Simulation summary

A F_O center in ZnTi(BO3)2 (P21/c) (Wyckoff position 4e at (0.06, 0.67, 0.9)) was studied in HSE (remark: further charges may be stable), where its charge-state transition level (+/0) referenced to the VBM equals 3.40 eV and its donor ionization energy (+/0) equals 0.99 eV.
Within r²SCAN with HSE06 band edges, a Te_Sb center in bytízite (Cu3SbSe3) (remark: further charges may be stable) is found to have a charge-state transition level (+/-) referenced to the VBM of 0.48 eV and a charge-state transition level (+/-) under the CBM of 0.84 eV.
A H_i center in La2Zr2O7 (C2/m) was studied in HSE, where its charge-state transition level (+/-) referenced to the VBM equals 4.01 eV and its charge-state transition level (+/-) under the CBM equals 1.63 eV.
Within r²SCAN with HSE06 band edges, a Mn_Li center in γ-LiBO2 (remark: further charges may be stable) is found to have a charge-state transition level (3+/2+) referenced to the VBM of 0.28 eV, a charge-state transition level (3+/2+) under the CBM of 8.93 eV, a charge-state transition level (2+/+) referenced to the VBM of 1.88 eV, a charge-state transition level (2+/+) under the CBM of 7.33 eV, a charge-state transition level (+/0) referenced to the VBM of 6.81 eV and a donor ionization energy (+/0) of 2.41 eV.
A La_Zn center in ZrCuSiAs-type LaZnAsO was studied in r²SCAN with HSE06 band edges, where its charge-state transition level (+/0) referenced to the VBM equals 1.30 eV and its donor ionization energy (+/0) equals 0.01 eV.
Within DD-RSH-CAM, a F_Te center in BeTe (F-43m) (remark: further charges may be stable) is found to have a charge-state transition level (+/-) referenced to the VBM of 2.00 eV, a charge-state transition level (+/-) under the CBM of 0.95 eV, a charge-state transition level (-/2-) referenced to the VBM of 2.18 eV and a charge-state transition level (-/2-) under the CBM of 0.76 eV.
Within HSE, a Zn_Cu center in Cu2MgSiSe3S (Cm) (remark: further charges may be stable) is found to have a charge-state transition level (+/0) referenced to the VBM of 2.19 eV and a donor ionization energy (+/0) of 0.03 eV.
Within r²SCAN+rVV10 with HSE06 band edges, Pb on Bi's site in Bi4In2S9 (P-3c1) (site 4d at 1/3 2/3 0.02) is found to have an acceptor ionization energy (0/-) of 0.01 eV and a charge-state transition level (0/-) under the CBM of 1.25 eV.
Within HSE, a Ba_Au center in Na2AuSb (Cmcm) (remark: further charges may be stable) is found to have a charge-state transition level (+/0) referenced to the VBM of 0.67 eV and a donor ionization energy (+/0) of 0.00 eV.
A K_Ba center in Ba2LaTaO6 (P21/c) was studied in r²SCAN with HSE06 band edges, where its charge-state transition level (+/0) referenced to the VBM equals 0.80 eV, its donor ionization energy (+/0) equals 4.30 eV, its acceptor ionization energy (0/-) equals 0.90 eV and its charge-state transition level (0/-) under the CBM equals 4.19 eV.
A V_Sr center in SrB2S4 (P21/c) was studied in r²SCAN with HSE06 band edges, where its charge-state transition level (2+/0) referenced to the VBM equals 0.51 eV, its charge-state transition level (2+/0) under the CBM equals 3.31 eV, its charge-state transition level (-/2-) referenced to the VBM equals 1.09 eV and its charge-state transition level (-/2-) under the CBM equals 2.73 eV.
The V_Ge-V_Ge complex in zinc-blende Si0.5Ge0.5 (ordered arrangement of the alloy atoms) was studied in HSE (remark: v_Ge–v_Ge(-1) can rearrange into a lower defect; v_Ge–v_Ge(-2) can rearrange into a lower defect; a lower state of v_Ge–v_Ge(-2) may be missing), where its charge-state transition level (-/2-) referenced to the VBM equals 0.62 eV and its charge-state transition level (-/2-) under the CBM equals 0.48 eV.
Within DD-RSH-CAM, a H_i center in CaGa2Se4 (I422) is found to have a charge-state transition level (+/-) referenced to the VBM of 2.10 eV and a charge-state transition level (+/-) under the CBM of 1.02 eV.
O on F's site in RbNa2TmF6 (R3) (site 9b at 0.01 0.34 0.13) was studied in r²SCAN with HSE06 band edges (remark: 4f levels left out), where its charge-state transition level (2+/+) referenced to the VBM equals 0.95 eV, its charge-state transition level (2+/+) under the CBM equals 7.57 eV, its charge-state transition level (+/0) referenced to the VBM equals 1.71 eV, its donor ionization energy (+/0) equals 6.81 eV, its acceptor ionization energy (0/-) equals 4.76 eV and its charge-state transition level (0/-) under the CBM equals 3.76 eV.
Within PBE0, the V_O-V_O complex in HfSiO4 (I41/amd) is found to have a charge-state transition level (4+/2+) referenced to the VBM of 3.69 eV, a charge-state transition level (2+/+) referenced to the VBM of 3.78 eV, a charge-state transition level (+/0) referenced to the VBM of 4.48 eV, a charge-state transition level (0/2-) referenced to the VBM of 6.52 eV, a charge-state transition level (2-/3-) referenced to the VBM of 7.00 eV and a charge-state transition level (3-/4-) referenced to the VBM of 7.26 eV.
Within HSE, a Li_Ca center in Li2CaGeO4 (I-42m) (remark: further charges may be stable) is found to have a charge-state transition level (+/-) referenced to the VBM of 0.80 eV and a charge-state transition level (+/-) under the CBM of 5.38 eV.
Within HSE, interstitial Se in ZnBeSe2 (I-42d) is found to have a charge-state transition level (2+/+) referenced to the VBM of 0.34 eV, a charge-state transition level (2+/+) under the CBM of 3.27 eV, a charge-state transition level (+/0) referenced to the VBM of 0.51 eV, a donor ionization energy (+/0) of 3.10 eV, a charge-state transition level (0/2-) referenced to the VBM of 3.24 eV and a charge-state transition level (0/2-) under the CBM of 0.37 eV.
Within PBE0, a Be_B center in h-BN (P63/mmc) is found to have an acceptor ionization energy (0/-) of 1.04 eV. As measured, BN (cubic, F-43m) has a defect level above the valence band of 0.23 eV (single crystal, for Be, 298 to 873 K, acceptor, activation energy from resistance slope, resistance vs temperature).
A V_H center in CsMgH3 (R-3m) (Wyckoff position 18h (0.14, 0.86, 0.56)) was studied in HSE (remark: further charges may be stable), where its charge-state transition level (+/0) referenced to the VBM equals 2.89 eV and its donor ionization energy (+/0) equals 0.79 eV.
Within r²SCAN with HSE06 band edges, a Co_Hg center in HgBeSe2 (I-42d) is found to have an acceptor ionization energy (0/-) of 1.85 eV and a charge-state transition level (0/-) under the CBM of 0.01 eV.
Within HSE, a N_O center in CaZr2TeO8 (Cmmm) (4j site at (0, 0.28, 0.5)) is found to have a charge-state transition level (+/0) referenced to the VBM of 1.01 eV, a donor ionization energy (+/0) of 2.93 eV, an acceptor ionization energy (0/-) of 2.38 eV and a charge-state transition level (0/-) under the CBM of 1.56 eV.
F on O's site next to Zr on Al's site in α-Al2O3 (R-3c) was studied in HSE (remark: some electrons of F_O–Zr_Al(-3) may be the host's own), where its charge-state transition level (2-/3-) referenced to the VBM equals 7.73 eV and its charge-state transition level (2-/3-) under the CBM equals 0.37 eV.
Within r²SCAN with HSE06 band edges, Zn vacancy in ZnGa2SiAs4 (I-42m) (remark: further charges may be stable) is found to have an acceptor ionization energy (0/-) of 0.02 eV, a charge-state transition level (0/-) under the CBM of 1.66 eV, a charge-state transition level (-/2-) referenced to the VBM of 0.09 eV and a charge-state transition level (-/2-) under the CBM of 1.59 eV.
Within HSE, a V_Hf center in La2Hf2O7 pyrochlore is found to have an acceptor ionization energy (0/-) of 1.73 eV and a charge-state transition level (0/-) under the CBM of 4.25 eV.